DFT results

PtHfS4 (P-3m1) (-2% (0001) biaxial strain) was studied in Hartree-Fock, where its calculated band gap equals 7.24 eV.